AlN (F-43m), in tension along [111], other stresses relaxed | DFT-r2SCAN | frequency of the softest non-translational phonon mode in a small supercell under 12.5% tensile strain (negative values denote imaginary modes) 6.94 THz
AlNTi₂ (P6₃/mmc), MAX phase, (0001)[11̄00] shear, other stresses relaxed | DFT-r2SCAN | lowest phonon frequency at 12.2% shear strain (small-supercell wavevectors, translational modes excluded, negative if imaginary) 0.42 THz
InAs (F-43m), under a constant hydrostatic pressure of 4 GPa, in shear on (111) along [11-2], other stresses relaxed, stress and strain counted from the hydrostatic state | DFT-r2SCAN | lowest phonon frequency at 28% shear strain (small-supercell wavevectors, translational modes excluded, negative if imaginary) 1.00 THz
WC (P-6m2), WC-type structure, in compression along [2-1-10], other stresses relaxed | DFT-r2SCAN (remark: the structure may change to another form before the highest stress; past the first instability in r2SCAN) | min. phonon freq. (22% compressive strain, small-supercell q-points, excl. Γ acoustic modes, imaginary if < 0) -3.34 THz | min. phonon freq. (23% compressive strain, small-supercell q-points, excl. Γ acoustic modes, imaginary if < 0) -5.26 THz | min. phonon freq. (24% compressive strain, small-supercell q-points, excl. Γ acoustic modes, imaginary if < 0) -6.77 THz | min. phonon freq. (26% compressive strain, small-supercell q-points, excl. Γ acoustic modes, imaginary if < 0) -10.55 THz | min. phonon freq. (30% compressive strain, small-supercell q-points, excl. Γ acoustic modes, imaginary if < 0) -18.45 THz